Computed values

Mg2CdZn4O7 (R3m, No. 160), neutral Zn vacancy (VZn) (site 1 of 4), cell size N_atoms = 42 by HSE06 -> calculated maximum gap around the Fermi energy 0.948 eV, total spin moment m_s of the cell 2 Bohr magnetons, max. atomic spin moment m_s 0.610 Bohr magnetons
Y3Sc2InN6 (P-3m1, No. 164) by HSE06 -> calculated maximum gap around the Fermi energy 1.420 eV, calculated energy of the lowest unoccupied state relative to the highest occupied state 1.420 eV
ordered GaP0.5Sb0.5 (P1, No. 1), In-for-Ga substitution (InGa) (site 4 of 6), substitution level 1/12 by DD-RSH-CAM -> calculated maximum gap around the Fermi energy 0.624 eV, calculated energy of the lowest unoccupied state relative to the highest occupied state 0.624 eV
LiAgPb2Cl6 (R3, No. 146), S-for-Cl substitution (SCl) (site 2 of 2), substitution level 1/18 by HSE06 -> calculated maximum gap around the Fermi energy 2.798 eV, calculated energy of the lowest unoccupied state relative to the highest occupied state 1.124 eV, total spin moment m_s of the cell 1 Bohr magnetons, max. atomic spin moment m_s 0.401 Bohr magnetons
BaNiO3 (P6_3mc, No. 186) by HSE06 -> calculated maximum gap around the Fermi energy 3.224 eV, calculated energy of the lowest unoccupied state relative to the highest occupied state 3.224 eV
InGaAl4Sb6 (P1), Si substituting for Al (site 3 of 4), 1 in 8 by r2SCAN -> calculated maximum gap around the Fermi energy 0.342 eV, calculated energy of the lowest unoccupied state relative to the highest occupied state 0.000 eV
ordered CdS0.75Se0.25 (P-4m2, No. 115), Bi-for-Cd substitution (BiCd) (next to 2 S and 2 Se), substitution level 1/16 by r²SCAN-L -> calculated maximum gap around the Fermi energy 1.158 eV, calculated energy of the lowest unoccupied state relative to the highest occupied state 0.000 eV
beta-TaNO by HSE03 -> calculated maximum gap around the Fermi energy 2.864 eV, calculated energy of the lowest unoccupied state relative to the highest occupied state 2.864 eV [expt.: band gap = 2.5 eV (approximate value)]